Simulation summary

We ran rev-vdW-DF2 on TaMoS2Se2 (space group P2/m) and found that its electronic DOS in a window of about ±0.4 eV centered on the Fermi energy is 0.535 states/eV per atom. When a neutral lanthanum-site vacancy (V_{La}) (7-fold site) in GeLa3Pt3 (space group #2) (28-atom supercell, elemental reference states) is calculated with HSE06 (remark: doubtful: it includes the strain energy of another functional's geometry), the E_form is 3.30 eV. We ran LDA on Cd4Pt2Y3 (space group #12) and found that its electronic DOS in a window of about ±0.4 eV centered on the Fermi energy is 0.463 states/eV per atom. When a neutral magnesium-site vacancy (v_{Mg}) (site 1 of 3) in CaMg6O8V (space group #123) (supercell size: 32 atoms) is calculated with SCAN0 (remark: doubtful), the calculated widest DOS gap near the Fermi level EF is 3.694 eV and the calculated HOMO-LUMO gap is 3.694 eV. We ran PET-OMat-S (machine-learned potential) on ScIn3GaN5 (space group R3m) and found that its G_Hill is 56.72 GPa, its aggregate Young's modulus Y (VRH) is 148.3 GPa, its elastic constant C11 is 219.8 GPa, its elastic constant C12 is 88.31 GPa, its elastic constant C13 is 72.68 GPa and its elastic constant C33 is 249.2 GPa. We ran PBEsol+DMFT on neutral antisite zinc on the copper sublattice (Zn_{Cu}) (4-fold site) in Cu5O8Zn (space group #216) (supercell size: 28 atoms) and found that its largest paramagnetic-state d-shell local moment at long times is 1.649 Bohr magnetons and its largest unscreened (instantaneous) d-shell local moment is 1.726 Bohr magnetons. When Ni substituting for Pt (10-fold site) in CaPt4Ga6 (space group P-6m2) (1 in 12) is calculated with HSE06, the ΔE_sub is 1.19 eV. When La6S2SbTe3 (space group #12) is calculated with r2SCAN, the formation energy is -1.98 eV per atom. When CoAg2Cu (space group Pmm2) is calculated with HSEsol (remark: doubtful: the run may have ended in a false, metastable or unconverged electronic or spin state), the largest atomic spin magnetic moment is 2.403 Bohr magnetons. We ran PBEsol on Cr2V3W6 (space group #12) and found that its formation energy is -0.04 eV per atom. When the (010) facet of Ag2S2SeTe (space group #36) (film 12.6 angstroms in thickness) is calculated with HISS, the ionisation energy is 6.54 eV. When the (110) surface of V9Mo2 (space group C2/m) (7.9 Å film) is calculated with HISS, the calculated band gap is 0.00 eV. We ran r2SCAN on the neutral fluorine self-interstitial (F_{i}) in CoCs2FS2 (space group #164) (supercell size: 24 atoms) (remark: doubtful) and found that its net magnetic moment of the simulation cell (spin only) is 1 Bohr magnetons. We ran LDA on the (10-10) facet of Cr4Mo3V2 (space group #164) (film 7.3 angstroms in thickness) and found that its electronic DOS in a window of about ±0.2 eV centered on the Fermi energy is 1.031 states/eV per atom. We ran r2SCAN on a neutral arsenic-site vacancy (V_{As}) in AsPd3 (space group #1) (supercell size: 32 atoms) and found that its electronic DOS in a window of about ±0.4 eV centered on the Fermi energy is 0.495 states/eV per atom. When Pd substituting for Rh in MgScRhZn (space group F-43m) (1 in 8) is calculated with r2SCAN, the electronic DOS in a window of about ±0.4 eV centered on the Fermi energy is 0.560 states/eV per atom. When the (010) surface of WP2 (space group C2/m) (7.9 Å film) is calculated with PBEsol, the electronic DOS in a window of about ±0.2 eV centered on the Fermi energy is 0.528 states/eV per atom. When MgSe2Te2Zn3 (space group #25) is calculated with PBEsol, the V/N is 26.1 Å³/atom. We ran PBEsol on neutral antisite titanium on the tantalum sublattice (Ti_{Ta}) in Co2TaTi (space group #123) (supercell size: 32 atoms) and found that its electronic DOS in a window of about ±0.4 eV centered on the Fermi energy is 0.897 states/eV per atom. When rock-salt TiN (space group Fm-3m) is calculated with PBEsol+DMFT, the largest paramagnetic-state d-shell local moment at long times is 0.087 Bohr magnetons and the largest unscreened (instantaneous) d-shell local moment is 1.426 Bohr magnetons. We ran PBEsol on Al5Co4Mn (space group #123) and found that its net spin moment is 0.17 μ_B/atom. We ran HSE06 on the (010) facet of Al4As2GaP3 (space group #8) (film 3.9 angstroms in thickness) and found that its E_surf is 0.70 J m-2. We ran r2SCAN on the (100) facet of Co2PdTi2 (space group #127) (film 6.7 angstroms in thickness) and found that its vacuum work function is 3.92 eV. We ran PBEsol on Fe3N2 (space group Pnma) and found that its electronic DOS in a window of about ±0.4 eV centered on the Fermi energy is 0.840 states/eV per atom, its spin polarization near the Fermi level is -20.52 % and its largest atomic spin magnetic moment is 1.901 Bohr magnetons.